First-principles data

the gas-phase insertion MoOF4 + SiF2 → MoO(SiF3)F3
functional: PBE0-D3(BJ)//ωB97X-D3(BJ)
remark: the same calculation in ωB97M-V missed its lab check on transition metals' reaction enthalpies
reaction enthalpy at 298 K: -180.7 kJ/mol

the gas-phase reaction ZrEt(NMe2)3 → ZrH(NMe2)3 + C2H4
functional: r²SCAN-D4//PBE0-D3(BJ)
remark: not checked against measurements
reaction enthalpy at 298 K: 120.1 kJ/mol